First-principles data

AM05 gives Yb₂CoNi₃Si₄ (space group No. 21) (remark: doubtful: it includes the strain energy of another functional's geometry) a mixing energy relative to YbNi₂Si₂ and YbCo₂Si₂ in the I4/mmm structure of 10.19 meV per atom.